Simulation summary

Formula, Space group, Case, Functional, Remark, Result
first intermediate in the aqueous cleavage of the Si-Si bond of SiH(NH2)2-SiH3 (a cluster model of silicon-rich nitride) by water, -, "3 further explicit waters, in pure water, associative path; at this point: adduct", B3LYP-D4/C-PCM, -, r(Si–Si_leaving) 2.360 Å; Si-O bond length (entering group) 1.750 Å; entering group–reaction centre–leaving group bond angle 99 deg
all-amorphous Al2O3-on-InGa3Zn2O8 stack, -, O atom (bonded to 3 Al at 1.83 to 2.06 Å and 1 Sn at 2.18 Å; bonded to the added Sn; 2.0 Å into the amorphous Al2O3 from the interface) at Sn on Ga's site with added H (charge +2; 0.6 Å into the amorphous InGa3Zn2O8 from the interface) in a stack, r2SCAN ΔSCF on HSE06 geometries, atoms' shifts narrowly missed their lab check; one small model of the interface; includes a wider rearrangement of the stack; an unsure alignment, change in the same atom's O 1s binding energy on introducing the defect 0.68 eV
"hydroxylated monoclinic ZrO2(-111), with 4.5 bridging OH per nm²", -, "C atom (in C10H10ClHf; bonded to H, 2 C and Hf; one of 10 alike) of reacted HfCp2Cl2 (split into C10H10ClHf (on O) and Cl (on Zr)), coverage 0.75 per nm²", PBEsol ΔSCF on r2SCAN+rVV10 geometries, not checked against measurements; other products may be lower, "core-level C 1s binding-energy shift (relative to C bonded to H, 2 C and Hf in gaseous HfCp2Cl2) -0.63 eV"
a-In–Ga–Zn–O with cation ratio In:Ga:Zn = 2:1:3, -, "O atom (bonded to 1 In and 3 Zn; 3.32 Å from the defect) at an O vacancy (charge 0; the missing O was bonded to 1 In, 1 Ga and 2 Zn; nearest metals Zn at 1.6 Å, Zn at 1.6 Å, In at 2.0 Å, Ga at 2.3 Å and Zn at 3.3 Å)", LAK on r2SCAN geometries, "such values missed their lab check; a learned potential made the glass; the sign means little, as η is near 1", ¹⁷O C_Q 2.26 MHz
beta-Ga2O3, "C2/m, no. 12", "complex of Be incorporated on the Ga sublattice and In incorporated on the Ga sublattice (BeGa–InGa), charge +1, spin 1, on the Ga site with 4 O at a mean 1.84 Å and the Ga site with 6 O at a mean 2.00 Å, about C1 symmetry, nucleus: O with 3 Ga at 1.87 to 2.00 Å, 4.55 Å from the atom with the most spin", DFT-HSE06, -, ¹⁷O HFC principal value A_ii (lowest in magnitude) -6.11 MHz; ¹⁷O A-tensor eigenvalue of intermediate magnitude -6.19 MHz; ¹⁷O HFC principal value A_ii (greatest in magnitude) -64.7 MHz; core correction A_1c to the ¹⁷O Fermi-contact hyperfine coupling 16.6 MHz
β-Si3N4(0001) with 6.0 NH2 and 6.0 NH per nm², -, "reaction N-H* + Si(NCO)4 → N-Si(NCO)3* + HNCO (first ligand exchange), 1.50 nm² cell", HSE06-D3(BJ)//r2SCAN+rVV10, not checked against measurements, "initial-state adsorption energy ΔE_ads (negative if energetically favourable) -0.79 eV; net energy change from isolated reactants to isolated products -0.63 eV; energy of reaction with all products still adsorbed, relative to the isolated reactants -1.11 eV; desorption energy of the gas-phase product 0.48 eV"
"H-doped Ir(100) (one substitutional dopant, site 3.8 Å below the surface)", -, "vacancy formation included, H at the side of the vacancy", r2SCAN+rVV10 on rescaled rev-vdW-DF2 geometries, "the same calculation in rev-vdW-DF2 missed its lab check on pure metals; the real surface reconstructs, unlike this one", "defect formation energy of substitutional H at Ir site, referenced to gaseous ½ H2 and elemental solid Ir 2.00 eV"
an extra Ag atom in silicon-rich hydrogenated amorphous silicon nitride (SiN:H) with 13% H, -, "charge +1, Fermi level at mid-gap, mean over cells' lowest sites", DFT-r2SCAN, not checked against measurements; the glass is a bond-switching model, solution energy referenced to bulk Ag 1.89 eV; formation energy with μ_Ag set to the energy of an isolated Ag atom -0.98 eV
α-cristobalite SiO2(101) slab bearing 4.9 single silanols (≡Si-OH) per square nanometer of surface, -, "band of the bend of OH bonded to Si (the highest in wavenumber of 4 such; one mode per cell) at the reacting site after the step O-Ru(C5H5)* + HCOOH → O-Ru(O2CH)* + CpH (earlier: RuCp2 binds at O-H and loses Cp as CpH), computational cell 1.6 nm² in area", rev-vdW-DF2, not checked against measurements; the product may have lower forms, per-cell infrared absorption intensity for light polarized normal to the surface 8.6 km/mol
water attack on cluster-modeled AlP (Al(OH)2(H2O)-PH2) with Al-P bond rupture in aqueous solution, -, "3 extra explicit H2O, pure water, hydrolysis reaction", ωB97M-V/SMD//B3LYP-D4, "this method missed its lab check; the metal has fewer neighbors than in many solids, so may react far more easily than its film; the metal may hold too few waters; ωB97M-V's barriers on metals are below measured ones", "effective activation Gibbs energy at 25 °C (maximum rise above the lowest preceding minimum, reactants included) 47.4 kJ/mol; decadic logarithm of the Eyring–Polanyi rate per bond in s⁻¹ at 25 °C in neat water 4.5"
the reaction TaCp(CO)2* → Ta(CO)2* + (Cp)* on N-terminated ε-TaN(10-11), -, -, harmonic transition-state theory on r2SCAN+rVV10//rev-vdW-DF2, the same calculation in rev-vdW-DF2 missed its lab check on barriers; a much lower path may exist, "log10 of the reverse rate constant in s⁻¹ at 300 °C, per site at unit coverages 2.0"
bare Co(0001), -, "O atom (bonded to C, and to 2 Co of the surface) of intact adsorbed tricarbonyl(1,3-cyclohexadiene)ruthenium, coverage 1.19 per nm²", r2SCAN+rVV10, -, d(O–C) 1.25 Å; shortest O–Co bond length to the surface 2.18 Å; longest O–Co(surf) bond length 2.20 Å; height relative to the topmost heavy atom of the surface before adsorption 1.9 Å
gas-phase abstraction Cu(P(CH3)3)Cp + NH2 → Cu(P(CH2)(CH3)2)Cp + NH3, -, -, ωB97M-V//ωB97X-D3(BJ), this method missed its lab check on activation energies, ΔH‡(298 K) relative to separated reactants on the doublet surface -7.2 kJ/mol
Ru, P63/mmc, "close-packed steps (A and B in turn) on the (0001) surface, unreconstructed, one layer high, from the vicinal (01-16) surface with terraces 7.0 Å wide, with two sorts of step in turn, for the Ru atom with 11 neighbours within 3.15 Å", DFT-PBEsol, -, atomic shift from the bulk-truncated position perpendicular to the vicinal plane (positive toward the vacuum) 0.04 Å; average change from bulk in the lengths of bonds to neighboring atoms -0.3 %; ε_d − E_F (occupied states only) -3.12 eV
bare Mo(110), -, "band of the rock of CH2 bonded to C and three Mo (one mode per cell) at the reacting site before the step Et* + H* → C2H6 (earlier: C2H6 dissociates at a bond to H), 1.1 nm² cell", r2SCAN+rVV10, such values missed their lab check in r2SCAN+rVV10, harmonic normal-mode frequency 648 1/cm; harmonic wavenumber after deuteration (H → D) 484 1/cm
"GaSb (110) surface, otherwise clean", -, "reaction AsH2* + H* → AsH* + H2(g) (elimination from an adsorbed fragment; the group's H leaves with the other site's H) at two bonded surface atoms (Ga-AsH2 and Sb-H), slab model with a 1.58 nm² lateral cell", r2SCAN+rVV10, -, zero-point energy correction to the activation energy -0.05 eV